{"compound": "LaNi3Si", "space_group": "P4mm", "system": "cell parameters taken from LaPd3Si", "method": "DFT-HSE06", "density of states N(E) averaged over approximately EF ± 0.2 eV [states/eV per atom]": 0.557}
{"compound": "Cu5NiPt2", "space_group": "I4/mmm", "system": "under biaxial strain of +2% in the (100) plane", "method": "BEEF-vdW", "remark": "doubtful: the average over energy may be far from the value at the Fermi level itself, and can even change the other way", "density of states N(E) averaged over approximately EF ± 0.2 eV [states/eV per atom]": 0.714}
{"compound": "L12 FePd3", "system": "+4.5% biaxial strain in (110), no Poisson relaxation", "method": "DFT-r2SCAN", "density of states N(E) averaged over approximately EF ± 0.2 eV [states/eV per atom]": 0.611, "average Fermi velocity [10⁵ m/s]": 3.818, "spin polarization near the Fermi level [%]": -47.03, "largest atomic spin magnetic moment [μ_B]": 3.651, "total energy per atom referenced to zero strain [meV atom⁻¹]": 67.21, "average of the two in-plane principal stresses (tension taken as positive) [GPa]": 14.67, "lab value": "unstrained FePd3 (AuCu3 type, Pm-3m): ordered moment 2.73 μB (for Fe, literature value, atomic order possibly incomplete)"}
{"compound": "Cu7Si", "space_group": "Fm-3m", "method": "r²SCAN-L", "density of states N(E) averaged over approximately EF ± 0.2 eV [states/eV per atom]": 0.262}
{"compound": "AlInLaY", "space_group": "F-43m", "method": "MS2", "density of states N(E) averaged over approximately EF ± 0.2 eV [states/eV per atom]": 0.429, "average Fermi velocity [10⁵ m/s]": 4.864}
{"compound": "L21 AlCo2Mn", "system": "under biaxial strain of +0.8% in the (001) plane", "method": "r²SCAN+rVV10", "density of states N(E) averaged over approximately EF ± 0.2 eV [states/eV per atom]": 0.574, "average Fermi velocity [10⁵ m/s]": 1.873, "spin polarization near the Fermi level [%]": 30.90, "largest atomic spin magnetic moment [μ_B]": 2.911, "total energy per atom referenced to zero strain [meV atom⁻¹]": 1.248, "average of the two in-plane principal stresses (tension taken as positive) [GPa]": 2.224}
{"compound": "AlSnZnZr", "space_group": "Pmmm", "method": "BLYP", "density of states N(E) averaged over approximately EF ± 0.2 eV [states/eV per atom]": 0.471, "average Fermi velocity [10⁵ m/s]": 5.899}
{"compound": "ReS4Sn", "space_group": "R3m", "method": "vdW-DF3-opt1", "density of states N(E) averaged over approximately EF ± 0.2 eV [states/eV per atom]": 0.396}